{"formula": "ZrTiSi", "sg": "I4/mmm", "xc": "PET-OMAD-S (machine-learned potential)", "shear modulus (VRH average) [GPa]": 63.22, "Young's modulus E in the Hill approximation [GPa]": 161.7, "elastic stiffness constant C11 [GPa]": 165.3, "elastic stiffness constant C12 [GPa]": 113.2, "elastic stiffness constant C13 [GPa]": 73.10, "elastic stiffness constant C33 [GPa]": 249.2}
{"formula": "NbAu2Zn3", "sg": "P4/mmm", "case": "(101) slab, 5.5 Å film", "xc": "SOGGA", "vacuum work function [eV]": 4.46}
{"formula": "Sc3Ir2Zn", "sg": "P4/mmm", "case": "neutral iridium on the scandium site (14-fold site), 24-atom cell", "xc": "vdW-DF2", "average DOS within approximately ±0.4 eV of the Fermi level [states/eV per atom]": 0.518}
{"formula": "Ag3Hg2In3Te6Se2", "sg": "P1", "xc": "HSE06", "ΔH_f [eV per atom]": -0.40}
{"formula": "Co3Ag4Cu5", "sg": "P3m1", "xc": "LDA", "average DOS within approximately ±0.4 eV of the Fermi level [states/eV per atom]": 0.615, "spin polarisation in the vicinity of the Fermi level [%]": -46.95, "maximum atom-resolved spin moment [Bohr magnetons]": 1.638}
{"formula": "CaNb2IrPt", "sg": "Fmm2", "xc": "PBEsol", "Debye temperature Θ_D from the average sound velocity [K]": 274.8}
{"formula": "La6SnSb", "sg": "P4/mmm", "xc": "r2SCAN", "average DOS within approximately ±0.4 eV of the Fermi level [states/eV per atom]": 1.159}
{"formula": "YRe4Si2", "sg": "P4_2/mnm", "case": "(001) slab, 8.2 Å film", "xc": "HSE06", "remark": "doubtful: it includes the strain energy of another functional's geometry", "surface energy per unit area [J m⁻²]": 3.10}
{"formula": "In4Sn3O12", "sg": "P1", "case": "Mg substituting for In (site 3 of 4), 1 in 8", "xc": "r2SCAN+D3(BJ)", "M_tot per cell [Bohr magnetons]": 1, "maximum atom-resolved spin moment [Bohr magnetons]": 0.436}
{"formula": "Y2PoTe", "sg": "P4/mmm", "xc": "r2SCAN", "mass density [g/cc]": 6.991, "average nearest-neighbor distance ⟨d_NN⟩ [Å]": 3.126, "mean separation ⟨d⟩ between polonium and its 6 closest neighbors [Å]": 3.126, "mean separation ⟨d⟩ between tellurium and its 6 closest neighbors [Å]": 3.126}
{"formula": "IrSb2", "sg": "P2_1/c", "case": "(001) slab, 12.2 Å film", "xc": "rMS-RPBEl", "vacuum work function [eV]": 4.41}
{"formula": "Rh2NiZn3", "sg": "P-3m1", "case": "(10-10) slab, 3.6 Å film", "xc": "HSE12s", "calculated electronic band gap [eV]": 0.00}